First-principles data

* Y4SeS2 in R-3m, (10-11) surface, 6.6 Å film: PBEsol surface energy 1.23 J/m²
* Au₂GaSn₂ in Cmc2₁, (110) surface plane, 8.1 Å film: vdW-DF-cx (remark: doubtful: it includes the strain energy of another functional's geometry) surface energy 0.66 J/m²
* PtSbSe in P2₁3, (001) surface plane, 9.5 Å film: MACE-MPA-0 (machine-learned potential) surface energy 0.44 J/m²
* Ti₃Ni₃Ge₂Si in P6̄2m, (101̄0) surface plane, 21.3 Å film: BEEF-vdW (remark: doubtful: it includes the strain energy of another functional's geometry) surface energy 2.20 J/m²
* FeCo5Ni2 in I4/mmm, (100) surface, 3.5 Å film: HSE06 (remark: doubtful: it includes the strain energy of another functional's geometry) surface energy 1.78 J/m²
* Mg₅La₆Ag in Cmmm, (100) surface plane, 8.2 Å film: r2SCAN+SOC (remark: doubtful: it includes the strain energy of another functional's geometry) surface energy 0.81 J/m²
* Sc₆Si₂C in Fm3̄m, (111) surface plane, 15.0 Å film: HSE06 (remark: doubtful: it includes the strain energy of another functional's geometry) surface energy 1.16 J/m²
* Sc3Zr in P4/mmm, (110) surface, 11.3 Å film: r2SCAN surface energy 1.27 J/m²